compound & space group & system & functional & remark & result \\
\hline
monoclinic ZrO2 & P21/c & Cl on O's site next to interstitial O, charge -2, spin 1/2, on the O site with 3 Zr at a mean 2.09 Å, about C1 symmetry, nucleus: Zr with 7 O at 2.05 to 2.21 Å, 3.38 Å from the atom with the most spin & DD-PBE0 on HSE06 geometries & not checked against measurements & e²qQ/h (⁹¹Zr) -28.3 MHz \\
HfZrO4 & Pc & Y on Hf's site, polar orthorhombic phase, Hf and Zr in alternate (001) planes, charge +1, spin 1, about C1 symmetry, nucleus: Zr with 7 O at 2.06 to 2.24 Å, 4.21 Å from the atom with the most spin & DD-PBE0 on HSE06 geometries & a lower, rearranged state exists; the defect's images may have set the spin's place & e²qQ/h (⁹¹Zr) 31.0 MHz; N↑ − N↓ in the atom's Voronoi cell -0.021 electrons \\